Q: What does LDA give for In [Fm-3m]?
A: The electronic density of states near the Fermi level (within about 0.2 eV) is 0.441 states/eV per atom and the average band velocity magnitude at EF is 14.82 10⁵ m/s.

Task: estimate the PBEsol result for RhIr3O8 [Cmmm] (+1.12% shear strain between [001] and [010]).
Answer: electronic density of states near the Fermi level (within about 0.4 eV) 0.479 states/eV per atom, energy relative to the unstrained structure 0.458 meV/atom and shear stress τ 1.226 GPa

Task: estimate the vdW-DF result for ordered Cd0.5Hg0.5I2 [P-4m2, tetragonal].
Answer: cell volume per atom 46.6 Å³ per atom

Task: estimate the PBEsol result for InGaP2 [P3m1].
Answer: crystal density 4.508 g/cm³, mean nearest-neighbor separation 2.419 angstrom, a 3.987 angstrom, cell length c 13.19 angstrom and mean P-site bond distance (CN = 4) 2.454 angstrom